DFT results

DFT-r2SCAN predicts that an O atom (bonded to 1 In, 1 Ga and 2 Zn; 3.30 Å from the defect) at an O vacancy (charge +2; the missing O was bonded to 1 In and 2 Zn; nearest metals In at 2.2 Å, Zn at 2.4 Å, Zn at 2.5 Å, Ga at 2.7 Å and Ga at 2.8 Å) in amorphous InGaZnO4 (a-InGaZnO4) (remark: such values missed their lab check; a learned potential made the glass) has a ¹⁷O QCC (C_Q) of -2.10 MHz and an asymmetry parameter of the nuclear quadrupole interaction of 0.37.